Task: estimate the r2SCAN result for a small electron polaron in laurite (ruthenium disulphide) (remark: no self-trapped carrier was found).
Answer: self-trapping energy 0.00 eV

Q: What does r2SCAN give for a small hole polaron in BaZn(BO₃)F (P-6)?
A: The self-trapping energy is 0.73 eV, the energy level above the valence band maximum is 1.69 eV, the strain energy of the distorted lattice is 0.96 eV and the hopping energy barrier E_hop is 0.29 eV.

Task: estimate the r²SCAN+rVV10 result for a small electron polaron in praseodymium oxybromide (P4/nmm) (remark: no self-trapped carrier was found).
Answer: self-trapping energy 0.00 eV

Task: estimate the r²SCAN+rVV10 result for a small hole polaron in KF·2H₂O (Pmc2₁).
Answer: self-trapping energy 1.61 eV, energy level above the valence band maximum 3.65 eV, strain energy of the distorted lattice 2.04 eV and hopping energy barrier E_hop 0.13 eV

Task: estimate the r2SCAN result for a small hole polaron in LiCuCO₃ (P2₁/c).
Answer: self-trapping energy 0.42 eV, energy level above the valence band maximum 0.95 eV and strain energy of the distorted lattice 0.53 eV

Q: What does r²SCAN+rVV10 give for a self-trapped electron in K2SeBr6 (P4/mnc)?
A: The self-trapping energy is 0.50 eV, the depth of the level below the bottom of the conduction band is 1.49 eV and the strain energy of the distorted lattice is 0.99 eV.

Task: estimate the r2SCAN result for a small electron polaron in wurtzite-stannite copper cadmium germanium sulfide (remark: no self-trapped carrier was found).
Answer: self-trapping energy 0.00 eV

Task: estimate the r2SCAN result for a small hole polaron in rhodium diarsenide (P2₁/c) (remark: no self-trapped carrier was found).
Answer: self-trapping energy 0.00 eV

Q: What does r²SCAN+rVV10 give for a small hole polaron in Ag₃AsSe₄ (Pmn2₁) (remark: no self-trapped carrier was found)?
A: The self-trapping energy is 0.00 eV.

Q: What does r2SCAN give for a small electron polaron in ErMoO₄Cl (C2/m)?
A: The self-trapping energy is 0.76 eV, the depth of the level below the bottom of the conduction band is 2.01 eV, the strain energy of the distorted lattice is 1.25 eV and the hopping energy barrier E_hop is 0.52 eV.

Task: estimate the r2SCAN result for a self-trapped electron in Cd5OS4 (I-4m2) (remark: no self-trapped carrier was found).
Answer: self-trapping energy 0.00 eV

Task: estimate the r²SCAN+rVV10 result for a small hole polaron in ordered ZnTe₀.₇₅Se₀.₂₅ (P-43m) (remark: no self-trapped carrier was found).
Answer: self-trapping energy 0.00 eV

Task: estimate the r2SCAN result for a small electron polaron in hexagonal barium monoaluminate (P6₃) (remark: no self-trapped carrier was found).
Answer: self-trapping energy 0.00 eV

Task: estimate the r²SCAN+rVV10 result for a self-trapped electron in CuAsO4 (C2/m).
Answer: self-trapping energy 0.22 eV, depth of the level below the bottom of the conduction band 0.49 eV and strain energy of the distorted lattice 0.27 eV

Task: estimate the r2SCAN result for a small electron polaron in BaZr₂F₁₀ (C2/c).
Answer: self-trapping energy 1.10 eV, depth of the level below the bottom of the conduction band 2.54 eV, strain energy of the distorted lattice 1.44 eV and hopping energy barrier E_hop 0.30 eV

Q: What does r2SCAN give for a small hole polaron in Y₆TeO₁₂ (R-3)?
A: The self-trapping energy is 0.74 eV, the energy level above the valence band maximum is 1.99 eV and the strain energy of the distorted lattice is 1.25 eV.

Task: estimate the r2SCAN result for a small electron polaron in ordered GaAs₀.₇₅P₀.₂₅ (P-43m) (remark: no self-trapped carrier was found).
Answer: self-trapping energy 0.00 eV

Q: What does r2SCAN give for a self-trapped hole in NH4CsF2 (Pnma)?
A: The self-trapping energy is 2.64 eV, the energy level above the valence band maximum is 5.67 eV and the strain energy of the distorted lattice is 3.03 eV.

Task: estimate the r2SCAN result for a small electron polaron in wurtz-stannite Li₂CdSnS₄ (remark: no self-trapped carrier was found).
Answer: self-trapping energy 0.00 eV

Q: What does r2SCAN give for a small electron polaron in stannite Cu₂BeSnS₄ (remark: no self-trapped carrier was found)?
A: The self-trapping energy is 0.00 eV.

Task: estimate the r2SCAN result for a small hole polaron in TiGeO₄ (Cmmm).
Answer: self-trapping energy 0.07 eV, energy level above the valence band maximum 0.84 eV and strain energy of the distorted lattice 0.77 eV

Task: estimate the r²SCAN+rVV10 result for a small electron polaron in Ag₂CdSiTe₄ (I-42m) (remark: no self-trapped carrier was found).
Answer: self-trapping energy 0.00 eV

Task: estimate the r²SCAN+rVV10 result for a self-trapped hole in Rb2Te3 (Pnma) (remark: no self-trapped carrier was found).
Answer: self-trapping energy 0.00 eV

Task: estimate the r2SCAN result for a small hole polaron in Ag₂ScInO₄ (P-3m1) (remark: no self-trapped carrier was found).
Answer: self-trapping energy 0.00 eV